DFT results

PdPt2Si4 (#166), (11-20)-oriented surface, 9.6 Å thick
functional: HISS
density of states within about 0.2 eV of the Fermi level: 0.221 states/eV per atom

Nb3Ti4 (#139)
functional: PBEsol
density of states within about 0.2 eV of the Fermi level: 1.765 states/eV per atom
shear modulus (Hill average): 26.71 GPa
Young's modulus (Hill average): 75.19 GPa
elastic constant C11: 196.2 GPa
elastic constant C12: 101.4 GPa
elastic constant C13: 114.2 GPa

CoFe, (110) film, about 8 Å thick, with Ru for the outermost Fe
functional: WC
density of states within about 0.2 eV of the Fermi level: 0.982 states/eV per atom
spin polarisation near the Fermi level: -31.53 %
largest spin moment on one atom: 2.781 μB

ZnCoY2 (#123), (110)-oriented surface, 7.2 Å thick
functional: BLYP
remark: doubtful
density of states within about 0.2 eV of the Fermi level: 0.963 states/eV per atom